compound	symmetry	functional	distance to the convex hull [meV/atom]	atomization energy per atom [eV atom⁻¹]	mass density [g/cm3]	formation energy per atom including spin-orbit coupling [eV atom⁻¹]
Rb8Au2O3	C2/m	r2SCAN+rVV10	51	2.56	4.11	-0.786